Calculated properties

Cd1 Mg2 Te4 Zn1 (space group Cm), +0.75% uniaxial deformation along [010] / DFT (LDA) / computed direct gap E$_g$,dir 1.216 eV
Cd1 Cs2 La2 Te6 Zn1 (space group Amm2) / LMBJ / computed direct gap E$_g$,dir 2.117 eV
Zr3N4 (space group R-3m) / hybrid DFT (HSE06) / computed direct gap E$_g$,dir 2.067 eV; vs expt.: Zr3N4 (cubic Th3P4 type, I-43d): band gap 1.6 eV (direct; spectroscopy combined with theory, soft X-ray spectroscopy)
Ga2 S2 Se1 (space group Cc) / hybrid DFT (HSE06) / computed direct gap E$_g$,dir 2.848 eV
O3 Pt1 Sr1 (space group Imma), under biaxial strain of -2% in the (100) plane / HISS / computed direct gap E$_g$,dir 2.103 eV / energy relative to the unstrained structure 12.49 meV atom⁻¹ / average in-plane stress (tensile positive) -8.504 GPa
C1 Ge1 (space group R$\bar{3}$m), under biaxial strain of -0.5% in the (0001) plane / hybrid DFT (HSE06) / computed direct gap E$_g$,dir 2.819 eV
Cd2 Hg1 Mg1 S4 (space group Pm), -2.4% uniaxial deformation along [001] / rSCAN / computed direct gap E$_g$,dir 1.513 eV
zinc-blende AlAs, under biaxial strain of -0.75% in the (110) plane / GW (G0W0@HSE06) / computed direct gap E$_g$,dir 3.406 eV; vs expt.: unstrained AlAs (F-43m): smallest direct gap 3.0 eV (approximate)